Computed values

crystal & space group & case & theory & remark & calculated energy gap [eV] & experiment \\
\hline
trigonal ordered Sc$_{0.5}$Ga$_{0.5}$N & #156 & - & GGA-PBE & - & 2.07 & - \\
cadmium telluride (CdTe) & - & - & HSEsol & - & 1.29 & band gap = 1.5 eV (sphalerite, at Γ) \\
monoclinic SnGe$_2$O$_6$ & #5 & - & PBEsol+D3 & - & 2.60 & - \\
rhombohedral Si$_2$CGe & #160 & (11$\bar{2}$0)-oriented surface, 3.4 Å thick layer & LDA & - & 0.57 & - \\
Cs3RbPd2Bi2As2 & Amm2 & - & LDA & - & 0.36 & - \\
trigonal Hf$_3$S$_3$Te$_2$Se & #157 & nanosheet, 2-layer & LDA & - & 0.00 & - \\
perovskite BaZrS3 & Pnma & (100) surface, 10.6 Å film & HSE06@PBE & - & 2.13 & bulk BaZrS3 (perovskite, Pnma): band gap = 1.73 eV (direct, UV-Vis and photoluminescence) \\
rhombohedral Mg$_2$Sn$_2$As$_3$ & #160 & - & LDA & - & 0.00 & - \\
trigonal HfSeTe & #156 & nanosheet, 1L & optB86b-vdW & - & 0.00 & - \\
TiWAl4 & Amm2 & (010) surface, 7.6 Å film & GGA-PBEsol & - & 0.00 & - \\
monoclinic selenium disulfide (SeS$_2$) & #5 & - & HSE06 & - & 2.19 & - \\
tetragonal ordered SnZr$_{0.5}$Ti$_{0.5}$O$_3$ & #99 & - & HSE06 & - & 2.48 & - \\
trigonal ordered CdSe$_{0.5}$Te$_{0.5}$ & #156 & - & PBEsol+D3 & doubtful: the gap is so narrow that the bands may be crossed or inverted & 0.12 & - \\
InSbTe3 & - & sheet & PBE0@PBE & - & 1.13 & - \\
tetragonal Ge$_2$CO$_2$ & #119 & nanosheet, 2-layer & PBE0@PBE & - & 3.73 & - \\
cubic hafnium silicate (HfSiO$_4$) & #216 & (110)-oriented surface, 5.8 Å thick layer & HSE06@PBE & - & 6.32 & bulk HfSiO4 (amorphous): band gap = 6.0 eV \\